DFT results

## polar orthorhombic hafnium oxide [Pca2$_1$], H–C defect pair ($\mathrm{H_{i}}$–$\mathrm{C_{O}}$), ground-state configuration in each charge state
r2SCAN results
remark: not checked against measurements
charge-state -3 relaxation volume, Fermi level pinned to the valence band edge: 12.2 Å3
Ω$_{rel}$ for q = -3 with E$_F$ at the conduction-band minimum: 6.9 Å3
change in formation energy per unit tensile biaxial strain in the (001) plane for charge state -3 with the Fermi level at the valence band maximum: -145 meV/%
strain sensitivity of the charged-state formation energy at the VBM, q = -3, uniaxial tensile stress along [100], signed per unit tensile strain: 19 meV/%

## zincblende silicon carbide, B-for-C substitution (BC), ground-state configuration in each charge state
DD-r2SCAN results
remark: not checked against measurements
V$_{rel}$ (q = 0): 4.9 Å3
biaxial strain coefficient of the formation energy, (001) plane, tensile strain positive, charge state q = 0: -97 meV/%
strain sensitivity of the defect formation energy under [110] uniaxial tensile stress, signed minimum over orientations (q = 0): -76 meV/%
strain sensitivity of the defect formation energy under [110] uniaxial tensile stress, signed maximum over orientations (q = 0): -27 meV/%

## AlN (aluminum nitride), Y-for-Al substitution (YAl), ground-state configuration in each charge state
HSE06 results
remark: not checked against measurements
charge-state +1 relaxation volume, Fermi level pinned to the valence band edge: 12.2 Å3
Ω$_{rel}$ for q = +1 with E$_F$ at the conduction-band minimum: 19.2 Å3
change in formation energy per unit tensile biaxial strain in the (001) plane for charge state +1 with the Fermi level at the valence band maximum: -186 meV/%
strain derivative of the defect formation energy for uniaxial stress along [100] (tensile strain positive), charge state +1, E$_F$ at the VBM, minimum over defect orientations: -70 meV/%
maximum strain derivative of the defect formation energy over orientations, uniaxial tension along [100], charge state +1, Fermi level at the VBM: -58 meV/%

## α-Al2O3 [R-3c], interstitial Ni, in the lowest form on its migration path
HSE06 results
remark: not checked against measurements
V$_{rel}$ (q = 0): 11.9 Å3